DFT results

compound & symmetry & system & theory & result \\
\hline
Nb6IrNi & Pm-3 & Ag_Ir defect, sublattice concentration 1/4 & GGA-PBEsol & density of states within about 0.4 eV of the Fermi level 0.978 states/eV per atom \\
V5Pt4Pd & P4/mmm & Au_Pt defect (site 2 of 2), with 25% gold & GGA-PBEsol & density of states within about 0.4 eV of the Fermi level 0.933 states/eV per atom \\
TiSnPt2Se8 & P-1 & Nb_Pt defect, sublattice concentration 1/4 & r²SCAN+SOC & density of states within about 0.4 eV of the Fermi level 0.215 states/eV per atom \\
Sr2Ag4SnGe3 & P-4m2 & neutral V_Ag defect (site 2 of 3), periodic cell with 30 atoms & HSE & density of states within about 0.4 eV of the Fermi level 0.403 states/eV per atom \\
Ca2CuGa3Al4 & C222 & Ge_Ga defect (5-fold site), sublattice concentration 1/9 & r²SCAN & density of states within about 0.4 eV of the Fermi level 0.256 states/eV per atom \\
TaNb7N5 & Amm2 & neutral V_Nb defect (site 3 of 4), periodic cell with 26 atoms & HSEsol & density of states within about 0.4 eV of the Fermi level 0.350 states/eV per atom \\
NbW2CrN2 & P4mm & - & r²SCAN & density of states within about 0.4 eV of the Fermi level 0.404 states/eV per atom; spin polarisation near the Fermi level 12.55 %; largest spin moment on one atom 2.471 μB \\
MgRh2Si & Fm-3m & neutral V_Mg defect, periodic cell with 32 atoms & SCAN & density of states within about 0.4 eV of the Fermi level 0.213 states/eV per atom \\
Ti6InGaO2 & Amm2 & - & SG4 & density of states within about 0.4 eV of the Fermi level 0.688 states/eV per atom \\
YScInAl & F-43m & neutral Al_Y defect, periodic cell with 32 atoms & DFT-LDA & density of states within about 0.4 eV of the Fermi level 0.643 states/eV per atom \\
Hf3Zr3P2As2 & Cm & - & MS0 & density of states within about 0.4 eV of the Fermi level 0.549 states/eV per atom \\
GeSi13C2 & Cm & - & GFN1-xTB (tight binding) & density of states within about 0.4 eV of the Fermi level 0.186 states/eV per atom \\
Ba2PdAu3Ga4 & P-4m2 & - & HSE & density of states within about 0.4 eV of the Fermi level 0.439 states/eV per atom \\
CaPd12 & P6/mmm & Ni substituting for Pd (10-fold site), 1 in 36 & HISS & density of states within about 0.4 eV of the Fermi level 0.423 states/eV per atom; spin polarisation near the Fermi level -52.21 %; largest spin moment on one atom 1.601 μB \\
hexagonal Ti3Sn & - & - & r²SCAN & density of states within about 0.4 eV of the Fermi level 1.103 states/eV per atom \\
Hf5ZrN6 & Cm & neutral C interstitial, 36-atom cell & GGA-PBEsol & density of states within about 0.4 eV of the Fermi level 0.244 states/eV per atom \\